Computed values

Mg2InHf3Ir6 in Immm by PET-OMat-S (machine-learned potential) → lowest optical phonon at the zone centre (negative if imaginary) 86.48 cm⁻¹
4H-Ge in P63/mmc, -2.4% uniaxial strain along [11-20], other dimensions held by DFT-LDA → lowest optical phonon at the zone centre (negative if imaginary) 46.22 cm⁻¹